| Compound | Symmetry | System | Functional | Remark | Result |
|---|---|---|---|---|---|
| alpha-Ti | No. 194 | -2.4% biaxial strain in the (0001) plane, other dimensions held | SevenNet-l3i5 (machine-learned potential) | - | strain energy per atom 15.89 meV per atom; mean biaxial stress (tension positive) -6.353 GPa |
| Mg2Si | Fm-3m | +1.5% uniaxial strain along [001] | GGA-PBE | - | strain energy per atom 1.613 meV per atom; tension-positive uniaxial stress 1.599 GPa |
| ZnGeN2 | No. 166 | -1.2% biaxial strain in the (0001) plane | PET-OMat-S (machine-learned potential) | - | strain energy per atom 4.504 meV per atom; mean biaxial stress (tension positive) -6.285 GPa |
| NaCl-type SrS | - | -0.75% biaxial strain in the (001) plane | SevenNet-0 (machine-learned potential) | - | strain energy per atom 1.137 meV per atom; mean biaxial stress (tension positive) -0.889 GPa |
| MgGeN2 | No. 160 | +1.5% biaxial strain in the (0001) plane, other dimensions held | GGA-PBEsol | - | strain energy per atom 5.386 meV per atom; mean biaxial stress (tension positive) 4.937 GPa |
| BN | No. 187 | -1.5% biaxial strain in the (0001) plane | rev-vdW-DF2 | - | strain energy per atom 14.05 meV per atom; mean biaxial stress (tension positive) -17.41 GPa |
| NaTl-type LiAl | - | +1% biaxial strain in the (001) plane | PET-OMat-S (machine-learned potential) | - | strain energy per atom 0.592 meV per atom; mean biaxial stress (tension positive) 0.622 GPa |
| antifluorite Na2Se | Fm-3m | +1% biaxial strain in the (001) plane | PBE+D3(BJ) | - | strain energy per atom 0.839 meV per atom; mean biaxial stress (tension positive) 0.519 GPa |
| rhombohedral NaN3 | - | -1.6% biaxial strain in the (0001) plane | PET-OMAD-S (machine-learned potential) | - | strain energy per atom 0.678 meV per atom; mean biaxial stress (tension positive) -0.487 GPa |
| ordered Ga0.5Al0.5N | No. 123 | +0.75% uniaxial strain along [110] | revPBE+D3(BJ) | - | strain energy per atom 0.500 meV per atom; tension-positive uniaxial stress 2.385 GPa |
| rhombohedral AlF3 | - | +1.5% biaxial strain in the (0001) plane | PET-OMat-S (machine-learned potential) | - | strain energy per atom 0.774 meV per atom; mean biaxial stress (tension positive) 0.519 GPa |
| half-Heusler TiNiSi | - | +2.4% uniaxial strain along [001] | PET-OMat-S (machine-learned potential) | - | strain energy per atom 5.521 meV per atom; tension-positive uniaxial stress 5.076 GPa |
| fluorite CdF2 | - | +1.6% biaxial strain in the (001) plane | PET-OMat-S (machine-learned potential) | - | strain energy per atom 3.658 meV per atom; mean biaxial stress (tension positive) 2.669 GPa |
| hcp Li | No. 194 | +1.5% uniaxial strain along [0001] | GGA-PBEsol | doubtful: the k-mesh, or the interpolation on it, may be too coarse | strain energy per atom 0.291 meV per atom; tension-positive uniaxial stress 0.536 GPa |
| ordered Ge0.25Si0.75 | No. 115 | +2.4% biaxial strain in the (110) plane | PET-OMAD-S (machine-learned potential) | - | strain energy per atom 9.400 meV per atom; mean biaxial stress (tension positive) 2.945 GPa |
| L12 TiPd3 | - | +0.8% uniaxial strain along [001] | SevenNet-0 (machine-learned potential) | - | strain energy per atom 0.300 meV per atom; tension-positive uniaxial stress 0.795 GPa |
| ZnO | F-43m | -1% biaxial strain in the (111) plane | Tersoff (force field) | - | strain energy per atom 1.645 meV per atom; mean biaxial stress (tension positive) -2.258 GPa |
| zinc-blende CdTe | F-43m | +1.5% biaxial strain in the (001) plane | GGA-PBEsol | - | strain energy per atom 1.684 meV per atom; mean biaxial stress (tension positive) 0.581 GPa |
| tetragonal PbTiO3 | - | +2.4% biaxial strain in the (001) plane, other dimensions held | PW91+SOC | doubtful: it relaxed to a cell whose proportions differ from the given one's by over 8% | strain energy per atom 11.13 meV per atom; mean biaxial stress (tension positive) 5.354 GPa |
| zinc-blende Si0.5Ge0.5 | No. 216 | -1.5% biaxial strain in the (001) plane | GFN1-xTB (tight binding) | - | strain energy per atom 3.887 meV per atom; mean biaxial stress (tension positive) -1.823 GPa |
| gamma′-TaCo3 | - | +2% uniaxial strain along [001] | PET-OMat-S (machine-learned potential) | - | strain energy per atom 2.877 meV per atom; tension-positive uniaxial stress 3.872 GPa |
| zinc-blende AlP | F-43m | +3.6% shear strain between [110] and [001] | PBEsol+D3(BJ) | - | strain energy per atom 4.875 meV per atom; shear component of the stress tensor 2.171 GPa |
| SrGaGeH | No. 156 | +0.5% biaxial strain in the (0001) plane | PET-OMAD-S+D3(BJ) (machine-learned potential) | - | strain energy per atom 0.403 meV per atom; mean biaxial stress (tension positive) 0.720 GPa |
| 2H graphite (C) | - | -1.2% biaxial strain in the (0001) plane | LDA | - | strain energy per atom 10.32 meV per atom; mean biaxial stress (tension positive) -16.62 GPa |